DFT results

Calculations on ScLaBiFeO6 (R3) with LDA (remark: not the ground state; doubtful: it includes the strain energy of another functional's geometry) yield a mixing energy relative to ScBi₂FeO₆ and ScLa₂FeO₆ in the R3 structure of 7.660 meV per atom.